Calculated properties

| crystal | space group | theory | remark | ΔE_mix vs. Pm GeSi2N4 and Pm HfSi2N4 [meV/atom] |
|---|---|---|---|---|
| HfGeSi4N8 | Pm, #6 | PET-OMat-S+D3(BJ) (machine-learned potential) | doubtful: the cell and its end members may not have kept one structure | 23.61 |